Computed values

1. rutile GeO2 [P42/mnm], C on Ge's site, with the pure elements as reservoirs: r2SCAN with HSE06 band edges (remark: not checked against measurements) formation energy with Fermi level in mid gap 5.54 eV, most stable charge with Fermi level in mid gap 0.00 e
2. 2H-WSe₂, Zn on the W site, with the pure elements as reservoirs: rev-vdW-DF2 with HSE06 band edges (remark: not checked against measurements) formation energy with Fermi level in mid gap 3.70 eV, most stable charge with Fermi level in mid gap -1 e
3. ZnTe [F4̄3m, cubic], Li on the Zn site, with the pure elements as reservoirs: rev-vdW-DF2 with HSE06 band edges (remark: not checked against measurements) formation energy with Fermi level in mid gap -0.85 eV, most stable charge with Fermi level in mid gap -1 e
4. Dy₂O₃ [Ia3̄, cubic], Cl on the O site, with the pure elements as reservoirs: r2SCAN with HSE06 band edges (remark: the guest's 4f shell is frozen; not checked against measurements) formation energy with Fermi level in mid gap 2.59 eV, most stable charge with Fermi level in mid gap 1 e
5. 2H-MoSe₂, C interstitial defect, with the pure elements as reservoirs: DFT-HSE06 (remark: a lower state may be missing; not checked against measurements) formation energy with Fermi level in mid gap 3.78 eV, most stable charge with Fermi level in mid gap 0.00 e, formation energy with Fermi level at valence band top (charge 0) 3.78 eV, formation energy with Fermi level at valence band top (charge -1) 4.62 eV, formation energy with Fermi level at valence band top (charge -2) 5.71 eV
6. WO3 [P21/c], Mg on W's site, in the growth that favours it most, with chemical potentials relative to the elements of -5.58 eV for Mg and -5.96 eV for W: r2SCAN with HSE06 band edges (remark: not checked against measurements) formation energy with Fermi level in mid gap 5.39 eV
7. ZrO₂ [Pca2₁, orthorhombic], Be on the Zr site, with the pure elements as reservoirs: rev-vdW-DF2 with HSE06 band edges (remark: not checked against measurements) formation energy with Fermi level in mid gap 5.17 eV, most stable charge with Fermi level in mid gap -2 e
8. ordered Ga₀.₁₂₅Al₀.₈₇₅N [Cm, monoclinic], Hf on the Ga site, an ordered alloy, with the pure elements as reservoirs: rev-vdW-DF2 with HSE06 band edges (remark: not checked against measurements) formation energy with Fermi level in mid gap -1.21 eV, most stable charge with Fermi level in mid gap 1 e
9. zinc-blende GaP [F-43m], Cr on Ga's site, with the pure elements as reservoirs: rev-vdW-DF2 with HSE06 band edges (remark: not checked against measurements) formation energy with Fermi level in mid gap 1.60 eV, most stable charge with Fermi level in mid gap 0.00 e
10. rutile TiO2 [P42/mnm], B on Ti's site, with the pure elements as reservoirs: r2SCAN with HSE06 band edges (remark: not checked against measurements) formation energy with Fermi level in mid gap 4.38 eV, most stable charge with Fermi level in mid gap -1 e
11. alpha-Ga₂O₃ [R3̄c, rhombohedral], Cl interstitial defect, with the pure elements as reservoirs: r2SCAN with HSE06 band edges (remark: a lower state may be missing; not checked against measurements) formation energy with Fermi level in mid gap 6.18 eV, most stable charge with Fermi level in mid gap 1 e
12. diamond cubic Si, Mo substitutional, with the pure elements as reservoirs: rev-vdW-DF2 with HSE06 band edges (remark: not checked against measurements) formation energy with Fermi level in mid gap 3.19 eV, most stable charge with Fermi level in mid gap 0.00 e
13. alpha-Si3N4 [P31c], Au on Si's site, on the 6c site with 4 N neighbours at a mean 1.74 Å, with the pure elements as reservoirs: rev-vdW-DF2 with HSE06 band edges (remark: not checked against measurements) formation energy with Fermi level in mid gap 8.57 eV, most stable charge with Fermi level in mid gap -2 e
14. anosovite-type Ta₃N₅, Mg interstitial defect, with the pure elements as reservoirs: rev-vdW-DF2 with HSE06 band edges (remark: a lower state may be missing; not checked against measurements) formation energy with Fermi level in mid gap -2.36 eV, most stable charge with Fermi level in mid gap 2 e
15. rhombohedral AlF₃, Zn interstitial defect, with the pure elements as reservoirs: r2SCAN with HSE06 band edges (remark: a lower state may be missing; an unsure finite-size correction; not checked against measurements) formation energy with Fermi level in mid gap 1.84 eV, most stable charge with Fermi level in mid gap 2 e
16. 3C-SiC [F4̄3m, cubic], Cd on the C site, with the pure elements as reservoirs: r2SCAN with HSE06 band edges (remark: not converged with the cell's size; an unsure finite-size correction; not checked against measurements) formation energy with Fermi level in mid gap 8.55 eV, most stable charge with Fermi level in mid gap 3 e
17. HfZrO4 [P-1], Ti on Zr's site, an ordered alloy, with the pure elements as reservoirs: r2SCAN with HSE06 band edges (remark: not checked against measurements) formation energy with Fermi level in mid gap 1.72 eV, most stable charge with Fermi level in mid gap 0.00 e
18. zinc-blende BAs, Ti interstitial defect, with the pure elements as reservoirs: rev-vdW-DF2 with HSE06 band edges (remark: a lower state may be missing; not checked against measurements) formation energy with Fermi level in mid gap 3.75 eV, most stable charge with Fermi level in mid gap 1 e
19. h-BN, In on the B site, with the pure elements as reservoirs: DFT-HSE06 (remark: not checked against measurements) formation energy with Fermi level in mid gap 7.48 eV, most stable charge with Fermi level in mid gap 0.00 e, formation energy with Fermi level at valence band top (charge +1) 6.92 eV, formation energy with Fermi level at valence band top (charge 0) 7.48 eV, formation energy with Fermi level at valence band top (charge -2) 15.63 eV
20. rhombohedral MoS₂, Te on the S site, on the 3a site with 3 Mo neighbours at a mean 2.40 Å, with the pure elements as reservoirs: rev-vdW-DF2 with HSE06 band edges (remark: not converged with the cell's size; not checked against measurements) formation energy with Fermi level in mid gap 1.20 eV, most stable charge with Fermi level in mid gap 0.00 e
21. zinc-blende CdS [F4̄3m, cubic], P interstitial defect, with the pure elements as reservoirs: DFT-HSE06 (remark: a lower state may be missing; not checked against measurements) formation energy with Fermi level in mid gap 2.65 eV, most stable charge with Fermi level in mid gap 1 e, formation energy with Fermi level at valence band top (charge +3) -0.13 eV, formation energy with Fermi level at valence band top (charge +2) 0.69 eV, formation energy with Fermi level at valence band top (charge +1) 1.60 eV, formation energy with Fermi level at valence band top (charge 0) 3.01 eV
22. MgO [Fm-3m], interstitial F, with the pure elements as reservoirs: rev-vdW-DF2 with HSE06 band edges (remark: a lower state may be missing; not checked against measurements) formation energy with Fermi level in mid gap 1.67 eV, most stable charge with Fermi level in mid gap -1 e
23. ordered In₀.₁₂₅Al₀.₈₇₅N [Cm, monoclinic], Ag interstitial defect, an ordered alloy, with the pure elements as reservoirs: DFT-HSE06 (remark: a lower state may be missing; not checked against measurements) formation energy with Fermi level in mid gap 5.92 eV, most stable charge with Fermi level in mid gap 1 e, formation energy with Fermi level at valence band top (charge +2) 3.37 eV, formation energy with Fermi level at valence band top (charge +1) 3.65 eV, formation energy with Fermi level at valence band top (charge -1) 12.60 eV
24. α-GeSe [Pnma, orthorhombic], C on the Se site, with the pure elements as reservoirs: rev-vdW-DF2 with HSE06 band edges (remark: not checked against measurements) formation energy with Fermi level in mid gap 3.26 eV, most stable charge with Fermi level in mid gap -2 e
25. ZB InP, Pt interstitial defect, with the pure elements as reservoirs: rev-vdW-DF2 with HSE06 band edges (remark: a lower state may be missing; not checked against measurements) formation energy with Fermi level in mid gap 1.54 eV, most stable charge with Fermi level in mid gap 0.00 e
26. zinc-blende InSb, Cu on the In site, with the pure elements as reservoirs: r2SCAN+rVV10 with HSE06 band edges (remark: an unsure finite-size correction; not checked against measurements) formation energy with Fermi level in mid gap 1.75 eV, most stable charge with Fermi level in mid gap -1 e
27. zinc-blende GeSi [F-43m], interstitial Au, with the pure elements as reservoirs: DFT-HSE06 (remark: a lower state may be missing; not checked against measurements) formation energy with Fermi level in mid gap 2.86 eV, most stable charge with Fermi level in mid gap 1 e, formation energy with Fermi level at valence band top (charge +1) 2.31 eV, formation energy with Fermi level at valence band top (charge 0) 3.08 eV
28. wurtzite AlN [P63mc], Zr on Al's site, with the pure elements as reservoirs: rev-vdW-DF2 with HSE06 band edges (remark: not checked against measurements) formation energy with Fermi level in mid gap 1.11 eV, most stable charge with Fermi level in mid gap 1 e
29. tungstenite (WS₂) [P6₃/mmc, hexagonal], Si on the W site, with the pure elements as reservoirs: DFT-HSE06 (remark: a hybrid suits this metal reservoir poorly; not checked against measurements) formation energy with Fermi level in mid gap 3.96 eV, most stable charge with Fermi level in mid gap -1 e, formation energy with Fermi level at valence band top (charge 0) 4.40 eV, formation energy with Fermi level at valence band top (charge -1) 4.76 eV, formation energy with Fermi level at valence band top (charge -2) 5.61 eV
30. ordered Ge₀.₂₅Si₀.₇₅ [P4̄m2, tetragonal], Mn interstitial defect, an ordered alloy, with the pure elements as reservoirs: rev-vdW-DF2 with HSE06 band edges (remark: a lower state may be missing; not checked against measurements) formation energy with Fermi level in mid gap 1.74 eV, most stable charge with Fermi level in mid gap 1 e
31. wurtzite InN [P6₃mc, hexagonal], Cu interstitial defect, with the pure elements as reservoirs: rev-vdW-DF2 with HSE06 band edges (remark: an unsure finite-size correction; a lower state may be missing; not checked against measurements) formation energy with Fermi level in mid gap 1.34 eV, most stable charge with Fermi level in mid gap 1 e
32. Al₇BN₈ [Cm, monoclinic], O on the N site, an ordered alloy, on the 2a site with 1 B + 3 Al neighbours at a mean 1.83 Å, with the pure elements as reservoirs: r2SCAN with HSE06 band edges (remark: a lower state may be missing; not checked against measurements) formation energy with Fermi level in mid gap -3.01 eV, most stable charge with Fermi level in mid gap 1 e